Simulation summary

With DFT (r2SCAN), we obtain for rhenium(IV) chloride in Pm-3m a ρ_calc of 5.19 g/cm^3, a cohesive energy of 2.68 eV per atom and an electronic density of states at the Fermi level N(E_F) of 0.83 per eV per atom.
Calculations on Ge1 Rb2 S3 in C2/m with DFT (PBE) yield a ρ_calc of 2.89 g/cm^3, a ΔE vs. competing phases of -50 meV atom⁻¹ and a cohesive energy of 3.37 eV per atom.
Calculations on S4 Sc5 Sn1 in R-3m with DFT (PBE) yield a ρ_calc of 4.10 g/cm^3, a ΔE vs. competing phases of 26 meV atom⁻¹, a cohesive energy of 5.23 eV per atom and an electronic density of states at the Fermi level N(E_F) of 0.57 per eV per atom.
Calculations on NpAu2Ge2 in C2/m with DFT (r2SCAN) yield a ρ_calc of 12.57 g/cm^3, a cohesive energy of 4.23 eV per atom and an electronic density of states at the Fermi level N(E_F) of 0.40 per eV per atom.
Calculations on Al1 Mn1 Ni6 in P4/mmm with DFT (r2SCAN) yield a ρ_calc of 8.14 g/cm^3, a ΔE vs. competing phases of 8 meV atom⁻¹, a cohesive energy of 4.65 eV per atom and an electronic density of states at the Fermi level N(E_F) of 0.49 per eV per atom.
Calculations on Br1 I4 Ta1 in P-1 with r²SCAN+rVV10 yield a ρ_calc of 5.63 g/cm^3 and a cohesive energy of 3.23 eV per atom.
Calculations on F6 He1 Mn2 in C2 with r²SCAN+U yield a ρ_calc of 3.30 g/cm^3 and an electronic density of states at the Fermi level N(E_F) of 0.012 per eV per atom.
With DFT (r2SCAN), we obtain for lithium selenoindate in P-3m1 a ρ_calc of 5.34 g/cm^3, a ΔE vs. competing phases of 71 meV atom⁻¹ and a cohesive energy of 3.24 eV per atom. Measurements on LiInSe2 (orthorhombic, Pna21) find a density of 4.47 g/cm³.